Relaxed structures from a DFT study of these cases:
- a 2-atom Sb cluster on Ru(0001), with a quarter layer of O in hcp hollows (2×2)
- a single Sb adatom on Ru(0001), with a quarter layer of O in hcp hollows (2×2)
- a 3-atom Sb cluster on Ru(0001), with a quarter layer of O in hcp hollows (2×2)
- a 4-atom Sb cluster on Ru(0001), with a quarter layer of O in hcp hollows (2×2)
- a 5-atom Sb cluster on Ru(0001), with a quarter layer of O in hcp hollows (2×2)
- a 6-atom Sb cluster on Ru(0001), with a quarter layer of O in hcp hollows (2×2)

They can include metastable forms and reference structures, such as a clean host or a free molecule. Learned potentials proposed many of the starting structures, and made any amorphous part.

A slab (O4Ru64Sb), relaxed in r2SCAN+rVV10 with the first 32 atoms held:
69
Lattice="10.788 0 0 -5.394 9.3427 0 0 0 26" pbc="T T F"
Ru -0.004 1.56 2
Ru 2.693 1.56 2
Ru 5.39 1.56 2
Ru 8.087 1.56 2
Ru -1.353 3.896 2
Ru 1.344 3.896 2
Ru 4.041 3.896 2
Ru 6.738 3.896 2
Ru -2.701 6.231 2
Ru -0.004 6.231 2
Ru 2.693 6.231 2
Ru 5.39 6.231 2
Ru -4.05 8.567 2
Ru -1.353 8.567 2
Ru 1.344 8.567 2
Ru 4.041 8.567 2
Ru 1.344 0.781 4.126
Ru 4.041 0.781 4.126
Ru 6.738 0.781 4.126
Ru 9.435 0.781 4.126
Ru -0.004 3.117 4.126
Ru 2.693 3.117 4.126
Ru 5.39 3.117 4.126
Ru 8.087 3.117 4.126
Ru -1.353 5.453 4.126
Ru 1.344 5.453 4.126
Ru 4.041 5.453 4.126
Ru 6.738 5.453 4.126
Ru -2.701 7.788 4.126
Ru -0.004 7.788 4.126
Ru 2.693 7.788 4.126
Ru 5.39 7.788 4.126
Ru -0.012 1.564 6.202
Ru 5.397 1.564 6.202
Ru -2.701 6.222 6.202
Ru 2.693 6.231 6.216
Ru 2.693 1.538 6.277
Ru 8.087 1.53 6.268
Ru -1.327 3.91 6.268
Ru 1.322 3.908 6.27
Ru 4.062 3.907 6.271
Ru 6.712 3.911 6.266
Ru -0.004 6.207 6.271
Ru 5.39 6.208 6.272
Ru -4.03 8.577 6.278
Ru -1.373 8.579 6.277
Ru 1.365 8.579 6.271
Ru 4.019 8.58 6.271
Ru 2.692 3.121 8.282
Ru 8.086 3.117 8.266
Ru -0.001 7.786 8.282
Ru 5.386 7.786 8.282
Ru 6.82 0.734 8.363
Ru 9.354 0.734 8.363
Ru 1.383 0.759 8.407
Ru 4.003 0.759 8.408
Ru -0.004 3.211 8.363
Ru 5.389 3.211 8.363
Ru -1.27 5.405 8.363
Ru 1.262 5.406 8.366
Ru 4.124 5.405 8.366
Ru 6.657 5.406 8.363
Ru -2.701 7.832 8.408
Ru 2.692 7.882 8.366
O -0.097 1.613 9.52
O 5.483 1.613 9.521
O -2.7 6.124 9.522
O 2.693 6.231 9.492
Sb 2.693 0.002 10.55

A slab (O4Ru64Sb), relaxed in RPBE with the first 32 atoms held:
69
Lattice="10.788 0 0 -5.394 9.3427 0 0 0 26" pbc="T T F"
Ru -0.004 1.56 2
Ru 2.693 1.56 2
Ru 5.39 1.56 2
Ru 8.087 1.56 2
Ru -1.353 3.896 2
Ru 1.344 3.896 2
Ru 4.041 3.896 2
Ru 6.738 3.896 2
Ru -2.701 6.231 2
Ru -0.004 6.231 2
Ru 2.693 6.231 2
Ru 5.39 6.231 2
Ru -4.05 8.567 2
Ru -1.353 8.567 2
Ru 1.344 8.567 2
Ru 4.041 8.567 2
Ru 1.344 0.781 4.126
Ru 4.041 0.781 4.126
Ru 6.738 0.781 4.126
Ru 9.435 0.781 4.126
Ru -0.004 3.117 4.126
Ru 2.693 3.117 4.126
Ru 5.39 3.117 4.126
Ru 8.087 3.117 4.126
Ru -1.353 5.453 4.126
Ru 1.344 5.453 4.126
Ru 4.041 5.453 4.126
Ru 6.738 5.453 4.126
Ru -2.701 7.788 4.126
Ru -0.004 7.788 4.126
Ru 2.693 7.788 4.126
Ru 5.39 7.788 4.126
Ru -0.01 1.563 6.242
Ru 5.395 1.563 6.242
Ru -2.701 6.225 6.242
Ru 2.693 1.54 6.335
Ru 8.087 1.534 6.318
Ru -1.33 3.908 6.318
Ru 1.327 3.905 6.323
Ru 4.058 3.904 6.323
Ru 6.716 3.909 6.318
Ru -0.005 6.212 6.323
Ru 2.693 6.231 6.257
Ru 5.391 6.212 6.323
Ru -4.032 8.576 6.335
Ru -1.37 8.577 6.335
Ru 1.361 8.577 6.323
Ru 4.025 8.577 6.323
Ru 2.693 3.122 8.375
Ru 8.087 3.117 8.354
Ru 0 7.786 8.376
Ru 5.386 7.786 8.376
Ru 6.812 0.74 8.461
Ru 9.361 0.74 8.461
Ru 1.371 0.766 8.522
Ru 4.015 0.766 8.522
Ru -0.005 3.202 8.461
Ru 5.391 3.202 8.461
Ru -1.28 5.409 8.461
Ru 1.269 5.409 8.464
Ru 4.117 5.409 8.464
Ru 6.665 5.409 8.461
Ru -2.701 7.819 8.522
Ru 2.693 7.875 8.464
O 2.693 6.231 9.644
O -0.109 1.62 9.68
O 5.494 1.62 9.68
O -2.701 6.111 9.68
Sb 2.693 0.003 10.693

A slab (O4Ru64Sb), relaxed in PBEsol with the first 32 atoms held:
69
Lattice="10.788 0 0 -5.394 9.3427 0 0 0 26" pbc="T T F"
Ru -0.004 1.56 2
Ru 2.693 1.56 2
Ru 5.39 1.56 2
Ru 8.087 1.56 2
Ru -1.353 3.896 2
Ru 1.344 3.896 2
Ru 4.041 3.896 2
Ru 6.738 3.896 2
Ru -2.701 6.231 2
Ru -0.004 6.231 2
Ru 2.693 6.231 2
Ru 5.39 6.231 2
Ru -4.05 8.567 2
Ru -1.353 8.567 2
Ru 1.344 8.567 2
Ru 4.041 8.567 2
Ru 1.344 0.781 4.126
Ru 4.041 0.781 4.126
Ru 6.738 0.781 4.126
Ru 9.435 0.781 4.126
Ru -0.004 3.117 4.126
Ru 2.693 3.117 4.126
Ru 5.39 3.117 4.126
Ru 8.087 3.117 4.126
Ru -1.353 5.453 4.126
Ru 1.344 5.453 4.126
Ru 4.041 5.453 4.126
Ru 6.738 5.453 4.126
Ru -2.701 7.788 4.126
Ru -0.004 7.788 4.126
Ru 2.693 7.788 4.126
Ru 5.39 7.788 4.126
Ru -0.012 1.564 6.197
Ru 5.397 1.564 6.197
Ru -2.701 6.222 6.197
Ru 2.693 6.231 6.213
Ru 2.693 1.54 6.268
Ru 8.087 1.532 6.258
Ru -1.328 3.909 6.258
Ru 1.324 3.907 6.261
Ru 4.061 3.906 6.262
Ru 6.714 3.91 6.258
Ru -0.004 6.209 6.262
Ru 5.39 6.209 6.262
Ru -4.032 8.576 6.268
Ru -1.371 8.577 6.267
Ru 1.364 8.578 6.262
Ru 4.022 8.579 6.262
Ru 6.815 0.737 8.349
Ru 9.358 0.737 8.349
Ru 2.693 3.122 8.272
Ru 8.086 3.117 8.256
Ru -0.004 3.206 8.349
Ru 5.389 3.206 8.349
Ru -1.276 5.408 8.349
Ru 6.661 5.409 8.349
Ru 0 7.786 8.272
Ru 5.386 7.786 8.272
Ru 1.379 0.761 8.39
Ru 4.007 0.762 8.391
Ru 1.266 5.408 8.351
Ru 4.12 5.407 8.351
Ru -2.701 7.828 8.391
Ru 2.693 7.879 8.351
O -0.093 1.611 9.505
O 5.479 1.611 9.505
O -2.701 6.128 9.505
O 2.693 6.231 9.472
Sb 2.693 0.003 10.527

A slab (O4Ru64Sb2), relaxed in r2SCAN+rVV10 with the first 32 atoms held:
70
Lattice="10.788 0 0 -5.394 9.3427 0 0 0 26" pbc="T T F"
Ru -0.004 1.56 2
Ru 2.693 1.56 2
Ru 5.39 1.56 2
Ru 8.087 1.56 2
Ru -1.353 3.896 2
Ru 1.344 3.896 2
Ru 4.041 3.896 2
Ru 6.738 3.896 2
Ru -2.701 6.231 2
Ru -0.004 6.231 2
Ru 2.693 6.231 2
Ru 5.39 6.231 2
Ru -4.05 8.567 2
Ru -1.353 8.567 2
Ru 1.344 8.567 2
Ru 4.041 8.567 2
Ru 1.344 0.781 4.126
Ru 4.041 0.781 4.126
Ru 6.738 0.781 4.126
Ru 9.435 0.781 4.126
Ru -0.004 3.117 4.126
Ru 2.693 3.117 4.126
Ru 5.39 3.117 4.126
Ru 8.087 3.117 4.126
Ru -1.353 5.453 4.126
Ru 1.344 5.453 4.126
Ru 4.041 5.453 4.126
Ru 6.738 5.453 4.126
Ru -2.701 7.788 4.126
Ru -0.004 7.788 4.126
Ru 2.693 7.788 4.126
Ru 5.39 7.788 4.126
Ru -0.007 1.555 6.238
Ru 5.387 1.565 6.194
Ru 4.053 3.911 6.248
Ru 6.725 3.91 6.247
Ru -2.7 6.23 6.207
Ru 2.687 6.23 6.207
Ru 2.684 1.531 6.263
Ru 8.092 1.531 6.263
Ru -1.329 3.905 6.267
Ru 1.318 3.904 6.267
Ru -0.005 6.222 6.297
Ru 5.388 6.207 6.25
Ru -4.024 8.577 6.265
Ru -1.363 8.579 6.285
Ru 1.353 8.58 6.285
Ru 4.014 8.576 6.265
Ru 2.697 3.111 8.262
Ru 8.081 3.11 8.262
Ru 5.389 3.22 8.321
Ru 4.125 5.393 8.34
Ru 6.65 5.392 8.34
Ru 5.389 7.777 8.265
Ru 1.399 0.732 8.358
Ru 9.375 0.731 8.359
Ru 3.98 0.792 8.418
Ru 6.793 0.794 8.419
Ru -0.006 3.204 8.366
Ru -1.277 5.389 8.369
Ru 1.264 5.388 8.37
Ru -2.733 7.808 8.405
Ru -0.006 7.781 8.417
Ru 2.721 7.808 8.405
O -0.007 1.562 9.502
O 5.386 1.739 9.548
O -2.745 6.075 9.524
O 2.731 6.075 9.524
Sb -1.546 8.655 10.57
Sb 1.536 8.658 10.569

A slab (O4Ru64Sb2), relaxed in r2SCAN+rVV10 with the first 32 atoms held:
70
Lattice="10.788 0 0 -5.394 9.3427 0 0 0 26" pbc="T T F"
Ru -0.004 1.56 2
Ru 2.693 1.56 2
Ru 5.39 1.56 2
Ru 8.087 1.56 2
Ru -1.353 3.896 2
Ru 1.344 3.896 2
Ru 4.041 3.896 2
Ru 6.738 3.896 2
Ru -2.701 6.231 2
Ru -0.004 6.231 2
Ru 2.693 6.231 2
Ru 5.39 6.231 2
Ru -4.05 8.567 2
Ru -1.353 8.567 2
Ru 1.344 8.567 2
Ru 4.041 8.567 2
Ru 1.344 0.781 4.126
Ru 4.041 0.781 4.126
Ru 6.738 0.781 4.126
Ru 9.435 0.781 4.126
Ru -0.004 3.117 4.126
Ru 2.693 3.117 4.126
Ru 5.39 3.117 4.126
Ru 8.087 3.117 4.126
Ru -1.353 5.453 4.126
Ru 1.344 5.453 4.126
Ru 4.041 5.453 4.126
Ru 6.738 5.453 4.126
Ru -2.701 7.788 4.126
Ru -0.004 7.788 4.126
Ru 2.693 7.788 4.126
Ru 5.39 7.788 4.126
Ru -0.006 1.562 6.216
Ru 5.388 1.558 6.214
Ru -2.7 6.229 6.217
Ru 2.692 6.23 6.221
Ru 2.688 1.538 6.262
Ru 8.081 1.544 6.264
Ru -1.328 3.91 6.26
Ru 1.324 3.898 6.281
Ru 4.066 3.903 6.252
Ru 6.721 3.898 6.264
Ru -0.012 6.212 6.281
Ru 5.393 6.211 6.255
Ru -4.039 8.573 6.26
Ru -1.375 8.573 6.262
Ru 1.364 8.584 6.252
Ru 4.026 8.58 6.255
Ru 9.343 0.733 8.344
Ru 2.712 3.111 8.31
Ru 8.107 3.129 8.275
Ru 4.145 5.411 8.341
Ru 6.651 5.396 8.344
Ru 0 7.809 8.31
Ru 5.391 7.789 8.261
Ru 2.709 7.898 8.341
Ru 1.421 0.732 8.359
Ru 3.961 0.735 8.366
Ru 6.814 0.737 8.36
Ru -0.014 3.151 8.441
Ru 5.389 3.204 8.36
Ru -1.328 5.427 8.441
Ru -2.705 7.88 8.359
Ru 1.335 5.447 8.47
O -0.056 1.409 9.53
O 5.392 1.561 9.491
O -2.858 6.261 9.53
O 2.894 6.348 9.525
Sb 1.483 3.736 10.544
Sb -0.073 6.431 10.544

A slab (O4Ru64Sb2, net moment 3.3 μB), relaxed in r2SCAN+rVV10 with the first 32 atoms held:
70
Lattice="10.788 0 0 -5.394 9.3427 0 0 0 26" pbc="T T F"
Ru -0.004 1.56 2
Ru 2.693 1.56 2
Ru 5.39 1.56 2
Ru 8.087 1.56 2
Ru -1.353 3.896 2
Ru 1.344 3.896 2
Ru 4.041 3.896 2
Ru 6.738 3.896 2
Ru -2.701 6.231 2
Ru -0.004 6.231 2
Ru 2.693 6.231 2
Ru 5.39 6.231 2
Ru -4.05 8.567 2
Ru -1.353 8.567 2
Ru 1.344 8.567 2
Ru 4.041 8.567 2
Ru 1.344 0.781 4.126
Ru 4.041 0.781 4.126
Ru 6.738 0.781 4.126
Ru 9.435 0.781 4.126
Ru -0.004 3.117 4.126
Ru 2.693 3.117 4.126
Ru 5.39 3.117 4.126
Ru 8.087 3.117 4.126
Ru -1.353 5.453 4.126
Ru 1.344 5.453 4.126
Ru 4.041 5.453 4.126
Ru 6.738 5.453 4.126
Ru -2.701 7.788 4.126
Ru -0.004 7.788 4.126
Ru 2.693 7.788 4.126
Ru 5.39 7.788 4.126
Ru -0.004 1.56 6.216
Ru 5.39 1.555 6.213
Ru -2.697 6.234 6.212
Ru 2.689 6.233 6.213
Ru 2.692 1.535 6.269
Ru 8.088 1.535 6.269
Ru -1.33 3.907 6.269
Ru 1.322 3.907 6.269
Ru 4.061 3.907 6.276
Ru 6.718 3.907 6.276
Ru -0.004 6.2 6.264
Ru 5.39 6.207 6.276
Ru -4.029 8.58 6.269
Ru -1.379 8.582 6.264
Ru 1.371 8.582 6.264
Ru 4.02 8.58 6.269
Ru 2.682 3.111 8.278
Ru 8.097 3.111 8.278
Ru -0.004 7.788 8.262
Ru 5.39 7.8 8.278
Ru 1.425 0.735 8.365
Ru 3.955 0.73 8.361
Ru 6.824 0.73 8.361
Ru 9.355 0.735 8.365
Ru 5.39 3.141 8.403
Ru -0.004 3.21 8.365
Ru -1.267 5.404 8.362
Ru 1.257 5.404 8.362
Ru 4.062 5.441 8.403
Ru 6.717 5.44 8.401
Ru -2.7 7.887 8.362
Ru 2.692 7.888 8.361
O 5.39 1.439 9.517
O -0.004 1.56 9.499
O -2.599 6.29 9.517
O 2.589 6.291 9.517
Sb 5.39 4.675 10.535
Sb 5.47 4.745 13.165

A slab (O4Ru64Sb2), relaxed in r2SCAN+rVV10 with the first 32 atoms held:
70
Lattice="10.788 0 0 -5.394 9.3427 0 0 0 26" pbc="T T F"
Ru -0.004 1.56 2
Ru 2.693 1.56 2
Ru 5.39 1.56 2
Ru 8.087 1.56 2
Ru -1.353 3.896 2
Ru 1.344 3.896 2
Ru 4.041 3.896 2
Ru 6.738 3.896 2
Ru -2.701 6.231 2
Ru -0.004 6.231 2
Ru 2.693 6.231 2
Ru 5.39 6.231 2
Ru -4.05 8.567 2
Ru -1.353 8.567 2
Ru 1.344 8.567 2
Ru 4.041 8.567 2
Ru 1.344 0.781 4.126
Ru 4.041 0.781 4.126
Ru 6.738 0.781 4.126
Ru 9.435 0.781 4.126
Ru -0.004 3.117 4.126
Ru 2.693 3.117 4.126
Ru 5.39 3.117 4.126
Ru 8.087 3.117 4.126
Ru -1.353 5.453 4.126
Ru 1.344 5.453 4.126
Ru 4.041 5.453 4.126
Ru 6.738 5.453 4.126
Ru -2.701 7.788 4.126
Ru -0.004 7.788 4.126
Ru 2.693 7.788 4.126
Ru 5.39 7.788 4.126
Ru 2.696 1.542 6.247
Ru 8.074 1.548 6.23
Ru 5.389 1.561 6.226
Ru -1.335 3.915 6.237
Ru 1.331 3.91 6.229
Ru 6.712 3.909 6.248
Ru -2.696 6.235 6.223
Ru 2.685 6.234 6.224
Ru -4.036 8.562 6.226
Ru 0.005 1.563 6.26
Ru 4.055 3.901 6.254
Ru -0.013 6.198 6.279
Ru 5.379 6.219 6.274
Ru 4.031 8.547 6.252
Ru -1.376 8.57 6.271
Ru 1.37 8.571 6.266
Ru 8.101 3.111 8.249
Ru 9.38 0.796 8.322
Ru 2.617 3.08 8.287
Ru 0.006 7.782 8.278
Ru 5.412 7.828 8.309
Ru 4.003 0.718 8.352
Ru 1.406 0.794 8.389
Ru 6.782 0.756 8.355
Ru 5.389 3.204 8.368
Ru -1.255 5.405 8.383
Ru 1.263 5.439 8.366
Ru 4.108 5.394 8.369
Ru 6.653 5.412 8.37
Ru -2.704 7.905 8.363
Ru 2.683 7.854 8.446
Ru 0.025 3.123 8.505
O 5.371 1.552 9.507
O 2.669 6.128 9.53
O -2.696 6.25 9.465
O 1.468 2.317 9.726
Sb 9.164 2.44 10.511
Sb 4.244 8.656 10.515

A slab (O4Ru64Sb2), relaxed in RPBE with the first 32 atoms held:
70
Lattice="10.788 0 0 -5.394 9.3427 0 0 0 26" pbc="T T F"
Ru -0.004 1.56 2
Ru 2.693 1.56 2
Ru 5.39 1.56 2
Ru 8.087 1.56 2
Ru -1.353 3.896 2
Ru 1.344 3.896 2
Ru 4.041 3.896 2
Ru 6.738 3.896 2
Ru -2.701 6.231 2
Ru -0.004 6.231 2
Ru 2.693 6.231 2
Ru 5.39 6.231 2
Ru -4.05 8.567 2
Ru -1.353 8.567 2
Ru 1.344 8.567 2
Ru 4.041 8.567 2
Ru 1.344 0.781 4.126
Ru 4.041 0.781 4.126
Ru 6.738 0.781 4.126
Ru 9.435 0.781 4.126
Ru -0.004 3.117 4.126
Ru 2.693 3.117 4.126
Ru 5.39 3.117 4.126
Ru 8.087 3.117 4.126
Ru -1.353 5.453 4.126
Ru 1.344 5.453 4.126
Ru 4.041 5.453 4.126
Ru 6.738 5.453 4.126
Ru -2.701 7.788 4.126
Ru -0.004 7.788 4.126
Ru 2.693 7.788 4.126
Ru 5.39 7.788 4.126
Ru 2.689 1.544 6.316
Ru 8.082 1.548 6.313
Ru -0.005 1.563 6.258
Ru 5.388 1.558 6.253
Ru -1.331 3.908 6.313
Ru 1.329 3.898 6.339
Ru 4.06 3.901 6.302
Ru 6.726 3.898 6.313
Ru -2.698 6.229 6.258
Ru -0.01 6.216 6.339
Ru 2.69 6.23 6.263
Ru 5.393 6.214 6.306
Ru -4.037 8.574 6.313
Ru -1.368 8.571 6.316
Ru 1.359 8.58 6.302
Ru 4.028 8.579 6.306
Ru 5.393 7.79 8.346
Ru 9.356 0.74 8.438
Ru 2.712 3.112 8.412
Ru 8.105 3.128 8.364
Ru 4.138 5.419 8.431
Ru 6.662 5.405 8.438
Ru 0.001 7.807 8.412
Ru 2.712 7.888 8.431
Ru 1.411 0.736 8.455
Ru 3.972 0.741 8.461
Ru 6.808 0.744 8.453
Ru 5.392 3.196 8.453
Ru -2.707 7.869 8.455
Ru -0.016 3.143 8.557
Ru -1.336 5.43 8.557
Ru 1.341 5.45 8.592
O 5.398 1.565 9.642
O -0.061 1.393 9.69
O -2.874 6.265 9.69
O 2.915 6.359 9.676
Sb 1.487 3.722 10.698
Sb -0.084 6.44 10.699

A slab (O4Ru64Sb2), relaxed in PBEsol with the first 32 atoms held:
70
Lattice="10.788 0 0 -5.394 9.3427 0 0 0 26" pbc="T T F"
Ru -0.004 1.56 2
Ru 2.693 1.56 2
Ru 5.39 1.56 2
Ru 8.087 1.56 2
Ru -1.353 3.896 2
Ru 1.344 3.896 2
Ru 4.041 3.896 2
Ru 6.738 3.896 2
Ru -2.701 6.231 2
Ru -0.004 6.231 2
Ru 2.693 6.231 2
Ru 5.39 6.231 2
Ru -4.05 8.567 2
Ru -1.353 8.567 2
Ru 1.344 8.567 2
Ru 4.041 8.567 2
Ru 1.344 0.781 4.126
Ru 4.041 0.781 4.126
Ru 6.738 0.781 4.126
Ru 9.435 0.781 4.126
Ru -0.004 3.117 4.126
Ru 2.693 3.117 4.126
Ru 5.39 3.117 4.126
Ru 8.087 3.117 4.126
Ru -1.353 5.453 4.126
Ru 1.344 5.453 4.126
Ru 4.041 5.453 4.126
Ru 6.738 5.453 4.126
Ru -2.701 7.788 4.126
Ru -0.004 7.788 4.126
Ru 2.693 7.788 4.126
Ru 5.39 7.788 4.126
Ru -0.005 1.561 6.211
Ru 5.387 1.558 6.21
Ru 4.064 3.904 6.245
Ru -2.701 6.23 6.211
Ru 2.693 6.231 6.216
Ru 5.393 6.213 6.249
Ru 1.362 8.582 6.245
Ru 4.027 8.579 6.248
Ru 2.687 1.539 6.254
Ru 8.082 1.545 6.255
Ru -1.331 3.908 6.254
Ru 1.327 3.897 6.27
Ru 6.723 3.898 6.255
Ru -0.012 6.215 6.271
Ru -4.039 8.573 6.253
Ru -1.373 8.572 6.255
Ru 1.417 0.735 8.346
Ru 3.966 0.738 8.35
Ru 6.811 0.74 8.346
Ru 9.349 0.737 8.332
Ru 2.714 3.11 8.3
Ru 8.104 3.127 8.265
Ru 5.391 3.201 8.346
Ru 4.139 5.414 8.329
Ru 6.657 5.4 8.332
Ru 0 7.81 8.301
Ru 5.391 7.789 8.252
Ru -2.705 7.875 8.346
Ru 2.708 7.893 8.329
Ru -0.016 3.144 8.419
Ru -1.335 5.429 8.419
Ru 1.335 5.448 8.442
O -0.051 1.416 9.517
O 5.391 1.562 9.472
O -2.85 6.263 9.517
O 2.881 6.34 9.507
Sb 1.466 3.743 10.521
Sb -0.076 6.41 10.522

A slab (O4Ru64Sb2, net moment 1.4 μB), relaxed in RPBE with the first 32 atoms held:
70
Lattice="10.788 0 0 -5.394 9.3427 0 0 0 26" pbc="T T F"
Ru -0.004 1.56 2
Ru 2.693 1.56 2
Ru 5.39 1.56 2
Ru 8.087 1.56 2
Ru -1.353 3.896 2
Ru 1.344 3.896 2
Ru 4.041 3.896 2
Ru 6.738 3.896 2
Ru -2.701 6.231 2
Ru -0.004 6.231 2
Ru 2.693 6.231 2
Ru 5.39 6.231 2
Ru -4.05 8.567 2
Ru -1.353 8.567 2
Ru 1.344 8.567 2
Ru 4.041 8.567 2
Ru 1.344 0.781 4.126
Ru 4.041 0.781 4.126
Ru 6.738 0.781 4.126
Ru 9.435 0.781 4.126
Ru -0.004 3.117 4.126
Ru 2.693 3.117 4.126
Ru 5.39 3.117 4.126
Ru 8.087 3.117 4.126
Ru -1.353 5.453 4.126
Ru 1.344 5.453 4.126
Ru 4.041 5.453 4.126
Ru 6.738 5.453 4.126
Ru -2.701 7.788 4.126
Ru -0.004 7.788 4.126
Ru 2.693 7.788 4.126
Ru 5.39 7.788 4.126
Ru 2.692 1.54 6.32
Ru 8.087 1.54 6.32
Ru -0.004 1.56 6.256
Ru 5.39 1.56 6.256
Ru -1.336 3.905 6.32
Ru 1.327 3.905 6.32
Ru 4.059 3.906 6.331
Ru 6.72 3.906 6.331
Ru -2.701 6.231 6.255
Ru -0.004 6.205 6.316
Ru 2.693 6.231 6.256
Ru 5.39 6.21 6.331
Ru -4.033 8.577 6.32
Ru -1.375 8.58 6.316
Ru 1.367 8.58 6.316
Ru 4.025 8.577 6.32
Ru 2.684 3.112 8.371
Ru 8.096 3.112 8.371
Ru -0.004 7.788 8.353
Ru 5.39 7.798 8.371
Ru 1.417 0.739 8.463
Ru 3.965 0.736 8.459
Ru 6.814 0.736 8.458
Ru 9.362 0.739 8.463
Ru 5.39 3.133 8.516
Ru -0.004 3.201 8.462
Ru -1.275 5.409 8.459
Ru 1.267 5.41 8.459
Ru 4.055 5.445 8.515
Ru 6.724 5.445 8.513
Ru -2.7 7.877 8.459
Ru 2.691 7.877 8.459
O -0.004 1.56 9.649
O 5.39 1.431 9.673
O -2.592 6.295 9.673
O 2.582 6.295 9.673
Sb 5.391 4.676 10.707
Sb 5.44 4.723 13.353

A slab (O4Ru64Sb2, net moment 1.3 μB), relaxed in PBEsol with the first 32 atoms held:
70
Lattice="10.788 0 0 -5.394 9.3427 0 0 0 26" pbc="T T F"
Ru -0.004 1.56 2
Ru 2.693 1.56 2
Ru 5.39 1.56 2
Ru 8.087 1.56 2
Ru -1.353 3.896 2
Ru 1.344 3.896 2
Ru 4.041 3.896 2
Ru 6.738 3.896 2
Ru -2.701 6.231 2
Ru -0.004 6.231 2
Ru 2.693 6.231 2
Ru 5.39 6.231 2
Ru -4.05 8.567 2
Ru -1.353 8.567 2
Ru 1.344 8.567 2
Ru 4.041 8.567 2
Ru 1.344 0.781 4.126
Ru 4.041 0.781 4.126
Ru 6.738 0.781 4.126
Ru 9.435 0.781 4.126
Ru -0.004 3.117 4.126
Ru 2.693 3.117 4.126
Ru 5.39 3.117 4.126
Ru 8.087 3.117 4.126
Ru -1.353 5.453 4.126
Ru 1.344 5.453 4.126
Ru 4.041 5.453 4.126
Ru 6.738 5.453 4.126
Ru -2.701 7.788 4.126
Ru -0.004 7.788 4.126
Ru 2.693 7.788 4.126
Ru 5.39 7.788 4.126
Ru -0.004 1.56 6.213
Ru 5.39 1.556 6.208
Ru -2.698 6.233 6.208
Ru 2.689 6.233 6.208
Ru 2.692 1.537 6.259
Ru 8.088 1.537 6.26
Ru -1.332 3.906 6.259
Ru 1.324 3.906 6.259
Ru 4.06 3.906 6.265
Ru 6.72 3.907 6.266
Ru -0.004 6.203 6.256
Ru 5.39 6.209 6.266
Ru -4.031 8.579 6.26
Ru -1.377 8.581 6.256
Ru 1.368 8.581 6.256
Ru 4.022 8.579 6.26
Ru 3.96 0.734 8.347
Ru 6.819 0.734 8.347
Ru 2.683 3.111 8.269
Ru 8.096 3.111 8.269
Ru -1.272 5.406 8.347
Ru 1.263 5.406 8.347
Ru -0.004 7.788 8.255
Ru 5.39 7.799 8.269
Ru -2.701 7.881 8.347
Ru 2.692 7.881 8.347
Ru 1.421 0.737 8.35
Ru 9.359 0.737 8.351
Ru 5.389 3.138 8.384
Ru -0.004 3.205 8.35
Ru 4.06 5.441 8.384
Ru 6.718 5.441 8.386
O 5.389 1.448 9.501
O -0.004 1.56 9.478
O -2.605 6.287 9.5
O 2.596 6.287 9.5
Sb 5.386 4.67 10.53
Sb 5.451 4.738 13.124

A slab (O4Ru64Sb3), relaxed in r2SCAN+rVV10 with the first 32 atoms held:
71
Lattice="10.788 0 0 -5.394 9.3427 0 0 0 26" pbc="T T F"
Ru -0.004 1.56 2
Ru 2.693 1.56 2
Ru 5.39 1.56 2
Ru 8.087 1.56 2
Ru -1.353 3.896 2
Ru 1.344 3.896 2
Ru 4.041 3.896 2
Ru 6.738 3.896 2
Ru -2.701 6.231 2
Ru -0.004 6.231 2
Ru 2.693 6.231 2
Ru 5.39 6.231 2
Ru -4.05 8.567 2
Ru -1.353 8.567 2
Ru 1.344 8.567 2
Ru 4.041 8.567 2
Ru 1.344 0.781 4.126
Ru 4.041 0.781 4.126
Ru 6.738 0.781 4.126
Ru 9.435 0.781 4.126
Ru -0.004 3.117 4.126
Ru 2.693 3.117 4.126
Ru 5.39 3.117 4.126
Ru 8.087 3.117 4.126
Ru -1.353 5.453 4.126
Ru 1.344 5.453 4.126
Ru 4.041 5.453 4.126
Ru 6.738 5.453 4.126
Ru -2.701 7.788 4.126
Ru -0.004 7.788 4.126
Ru 2.693 7.788 4.126
Ru 5.39 7.788 4.126
Ru 2.695 1.54 6.249
Ru 8.085 1.54 6.249
Ru -0.004 1.565 6.227
Ru 5.39 1.56 6.211
Ru 4.059 3.904 6.249
Ru 6.72 3.904 6.249
Ru -2.697 6.229 6.227
Ru 2.689 6.229 6.227
Ru 5.39 6.216 6.248
Ru -4.037 8.574 6.248
Ru -1.369 8.579 6.249
Ru 1.36 8.578 6.249
Ru 4.029 8.574 6.247
Ru -1.338 3.904 6.277
Ru 1.329 3.904 6.277
Ru -0.004 6.214 6.278
Ru 1.434 0.722 8.338
Ru 9.345 0.721 8.337
Ru 2.708 3.108 8.3
Ru 8.071 3.108 8.3
Ru 4.138 5.404 8.338
Ru 6.641 5.404 8.338
Ru -0.004 7.806 8.3
Ru 5.389 7.788 8.257
Ru -2.708 7.897 8.338
Ru 2.7 7.896 8.337
Ru 3.967 0.738 8.355
Ru 6.812 0.739 8.355
Ru 5.39 3.203 8.355
Ru -0.004 3.131 8.498
Ru -1.341 5.446 8.498
Ru 1.332 5.446 8.498
O -0.006 1.315 9.53
O 5.389 1.56 9.493
O -2.916 6.355 9.529
O 2.904 6.355 9.53
Sb -1.601 3.753 10.581
Sb 1.592 3.752 10.581
Sb -0.005 6.518 10.581
